Calculated properties

the Ga2BAs2Sb (1 0 0) surface (space group Imm2) (3.9 Å film) was studied in PBEsol, where its electron affinity equals 3.9 eV. The (001) surface of Sn4OF6 (space group P212121) (8.0 Å film) was studied in BLYP, where its electron affinity equals 2.0 eV. the BaZrP2 (11-20) surface (space group R-3m) (7.8 Å film) was studied in r2SCAN, where its electron affinity equals 2.9 eV. Within vdW-DF3-opt2, the Bi2Ti2O7 (1 1 0) surface (space group C2/m) (16.7 Å film) is found to have an electron affinity of 3.8 eV. Within r2SCAN, the Al4AsSb3 (11-20) surface (space group P3m1) (8.5 Å film) is found to have an electron affinity of 3.7 eV. the Hg2Zn2S3Te (11-20) surface (space group P3m1) (10.1 Å film) was studied in r2SCAN+D4, where its electron affinity equals 4.2 eV. Within r2SCAN, the BiGaSe3 (0 1 0) surface (space group P21/m) (15.6 Å film) (remark: doubtful: the cells may differ in a second way, such as a distortion that only some of them made, so their differences needn't come from the stated change) is found to have an electron affinity of 4.2 eV. Within LDA, the In2AlN3 (1 0 0) surface (space group I-4m2) (5.1 Å film) is found to have an electron affinity of 4.9 eV. Within TASK, a sheet of Sc2Se3 (space group R-3m) (1 layer) is found to have an electron affinity of 4.5 eV. Within r2SCAN+D3(BJ)-ATM, the MgCdSeTe (11-20) surface (space group R3m) (6.6 Å film) is found to have an electron affinity of 3.4 eV. the Mg2GeSiO6 (0 1 0) surface (space group P21/c) (5.0 Å film) was studied in HISS, where its electron affinity equals 2.4 eV. The (010) surface of GaAl4P4As (space group Imm2) (9.7 Å film) was studied in r2SCAN, where its electron affinity equals 4.4 eV. The (100) surface of Mg5Se4Te (space group I-4m2) (8.6 Å film) was studied in WC, where its electron affinity equals 3.2 eV. The (11-20) surface of CsKCd2P2 (space group P-3m1) (4.4 Å film) was studied in LDA, where its electron affinity equals 1.4 eV. Within PBEsol, the TiSnS4 (0 0 1) surface (space group P21/c) (9.1 Å film) is found to have an electron affinity of 5.1 eV. the InSnI3 (1 1 0) surface (space group C2/m) (17.2 Å film) was studied in PBEsol, where its electron affinity equals 3.9 eV. the CaYO4 (0 1 0) surface (space group Cm) (7.5 Å film) was studied in LDA, where its electron affinity equals 5.3 eV. Within HSE12, the Pb3SeTe2 (0 1 0) surface (space group Pmmn) (9.5 Å film) is found to have an electron affinity of 3.5 eV. the Ba2CdAsBi (1 0 0) surface (space group Cmc21) (7.1 Å film) was studied in r2SCAN, where its electron affinity equals 3.1 eV. the MgCN2 (0 1 0) surface (space group Pnma) (6.5 Å film) was studied in r2SCAN, where its electron affinity equals 1.6 eV. Within PBEsol, the MgCd2STe2 (0 1 0) surface (space group Cm) (4.4 Å film) is found to have an electron affinity of 3.4 eV. Within HSE06, the SrCa2O3 (10-10) surface (space group P-3m1) (12.0 Å film) is found to have an electron affinity of 2.1 eV. A sheet of Hf4TiSSe9 (space group Cm) (2 layers) was studied in LDA, where its electron affinity equals 5.6 eV. the Mg3BN3 (1 1 0) surface (space group P4/mmm) (6.5 Å film) was studied in HISS, where its electron affinity equals 2.6 eV. the alpha-ThCl4 (1 0 0) surface (9.7 Å film) was studied in r2SCAN, where its electron affinity equals 4.3 eV. Within PBEsol, the AgAlSe2 (1 0 1) surface (space group P42/m) (8.6 Å film) is found to have an electron affinity of 3.7 eV. Within MS-PBEl, the Pb4CdS5 (0 0 1) surface (space group I4/m) (8.8 Å film) is found to have an electron affinity of 3.1 eV. the La2AgP2O (1 1 0) surface (space group C2/m) (12.1 Å film) was studied in MS0, where its electron affinity equals 2.2 eV. Within r2SCAN, the (100) surface of RbMgSb (space group P4/nmm) (21.8 Å film) is found to have an electron affinity of 2.1 eV. the Y2ScIn3Se6 (0 1 0) surface (space group C2/m) (6.0 Å film) was studied in LDA, where its electron affinity equals 3.8 eV. the BaZrO3 (10-10) surface (space group R-3c) (5.1 Å film) was studied in HSE06, where its electron affinity equals 1.2 eV. The (10-10) surface of GaBiTe2 (space group R-3m) (7.6 Å film) was studied in HSE06, where its electron affinity equals 4.1 eV.